{"formula": "NbZr2VO8", "sg": "Cmm2", "xc": "GGA-PBEsol", "density of states within about 0.4 eV of the Fermi level [states/eV per atom]": 0.317, "spin polarisation near the Fermi level [%]": 96.31, "largest spin moment on one atom [μB]": 1.649}
{"formula": "Pt2HfY", "sg": "P4/mmm", "xc": "MACE-MPA-0 (machine-learned potential)", "energy of formation [eV per atom]": -1.11}
{"formula": "Hg2Mg3S4Te", "sg": "Imm2", "xc": "r²SCAN", "volume [Å³ per atom]": 25.7}
{"formula": "V4Pd4AgAu3", "sg": "C2", "case": "-0.5% biaxial strain in the (001) plane", "xc": "MACE-MPA-0 (machine-learned potential)", "volume [Å³ per atom]": 15.4}